Task: estimate the r2SCAN+U result for TiSb3(PO4)6 (R3).
Answer: nearest-neighbour bond length d(P–O) 1.51 angstrom, nearest-neighbour bond length d(Ti–O) 1.92 angstrom and nearest-neighbour bond length d(Sb–O) 1.94 angstrom

Q: What does r2SCAN+rVV10 give for LiTlNpBr5 (C2/c, no. 15)?
A: The nearest-neighbour bond length d(Li–Br) is 2.49 angstrom, the nearest-neighbour bond length d(Np–Br) is 2.88 angstrom and the nearest-neighbour bond length d(Tl–Br) is 3.25 angstrom.

Q: What does r2SCAN+rVV10 give for Y4Cu3Bi8 (P-4m2, no. 115)?
A: The nearest-neighbour bond length d(Cu–Bi) is 2.64 angstrom, the nearest-neighbour bond length d(Y–Cu) is 3.12 angstrom and the first-neighbor distance r(Bi–Bi) is 3.17 angstrom.

Q: What does r²SCAN give for AmPd2Au3 (P6/mmm, no. 191)?
A: The first-neighbor distance r(Au–Au) is 2.74 angstrom, the nearest-neighbour bond length d(Pd–Au) is 2.77 angstrom and the nearest-neighbour bond length d(Am–Pd) is 3.17 angstrom.

Task: estimate the r²SCAN result for Ir3In2S2 (R-3m).
Answer: nearest-neighbour bond length d(Ir–S) 2.31 angstrom and nearest-neighbour bond length d(Ir–In) 2.80 angstrom

Q: What does r²SCAN give for CsLa(SO4)2 (P-3)?
A: The nearest-neighbour bond length d(S–O) is 1.45 angstrom, the nearest-neighbour bond length d(La–O) is 2.40 angstrom and the nearest-neighbour bond length d(Cs–O) is 3.27 angstrom.

Task: estimate the r²SCAN result for Sc6CSe3S2 (C2/m, no. 12).
Answer: nearest-neighbour bond length d(Sc–C) 2.32 angstrom, nearest-neighbour bond length d(Sc–S) 2.60 angstrom and nearest-neighbour bond length d(Sc–Se) 2.70 angstrom

Task: estimate the r²SCAN result for Mg2CrPd9 (P4/mmm, no. 123).
Answer: nearest-neighbour bond length d(Cr–Pd) 2.75 angstrom, first-neighbor distance r(Pd–Pd) 2.75 angstrom and nearest-neighbour bond length d(Mg–Pd) 2.77 angstrom

Task: estimate the r2SCAN+rVV10 result for CsK2Sn2Br7 (Imm2).
Answer: nearest-neighbour bond length d(Sn–Br) 2.67 angstrom, nearest-neighbour bond length d(K–Br) 3.05 angstrom and nearest-neighbour bond length d(Cs–Br) 3.88 angstrom

Task: estimate the r2SCAN+U+rVV10 result for C3H7CoNO7 (P212121).
Answer: nearest-neighbour bond length d(H–O) 1.00 angstrom, nearest-neighbour bond length d(N–H) 1.04 angstrom, nearest-neighbour bond length d(H–C) 1.10 angstrom, nearest-neighbour bond length d(C–O) 1.25 angstrom and nearest-neighbour bond length d(Co–O) 2.06 angstrom

Q: What does r²SCAN give for MgPd3Ag2 (Cmmm, no. 65)?
A: The nearest-neighbour bond length d(Mg–Pd) is 2.69 angstrom and the nearest-neighbour bond length d(Pd–Ag) is 2.73 angstrom.

Q: What does r²SCAN give for Gd3Ta2N6 (I4/mmm, no. 139)?
A: The nearest-neighbour bond length d(Ta–N) is 1.93 angstrom and the nearest-neighbour bond length d(Gd–N) is 2.28 angstrom.

Q: What does r²SCAN give for Cu2NiSe3 (Cc, no. 9)?
A: The nearest-neighbour bond length d(Ni–Se) is 2.29 angstrom and the nearest-neighbour bond length d(Cu–Se) is 2.36 angstrom.

Q: What does r²SCAN give for Cs2RbIn9 (I-4m2, no. 119)?
A: The first-neighbor distance r(In–In) is 2.79 angstrom, the nearest-neighbour bond length d(Rb–In) is 3.97 angstrom and the first-neighbor distance r(Cs–Cs) is 4.12 angstrom.

Task: estimate the r²SCAN result for ordered Cs0.5Na0.5NH2 (P3_221, no. 154).
Answer: nearest-neighbour bond length d(N–H) 1.02 angstrom, nearest-neighbour bond length d(Na–N) 2.35 angstrom and nearest-neighbour bond length d(Cs–N) 3.31 angstrom

Q: What does r2SCAN+U+rVV10 give for Fr2LiMoI6 (Fm-3m)?
A: The nearest-neighbour bond length d(Mo–I) is 2.84 angstrom, the nearest-neighbour bond length d(Li–I) is 2.98 angstrom and the nearest-neighbour bond length d(Fr–I) is 4.11 angstrom.